DFT results

Within RPBE, the Cu–vacancy pair (Cu_W–Va_W) in tungsten (space group Im-3m) (at the global minimum of its migration energy profile) (remark: the same calculation in PBEsol missed its lab check) is found to have an Ω_rel of -8.1 Å^3.
Within RPBE + a Boltzmann size-effect model, C40 TaSi2 (space group P6222) (averaged over orientations, single crystal with fully diffuse surfaces) (remark: not checked against measurements; its bulk resistivity comes from a calculation that missed its lab check) is found to have a 295 K resistivity of a square nanowire, 5 nm × 5 nm cross-section of 78.5 micro-ohm cm, a 295 K resistivity of a square nanowire, 10 nm × 10 nm cross-section of 57.2 micro-ohm cm, a 295 K resistivity of a square nanowire, 20 nm × 20 nm cross-section of 46.4 micro-ohm cm and a 295 K resistivity of a square nanowire, 50 nm × 50 nm cross-section of 40.0 micro-ohm cm.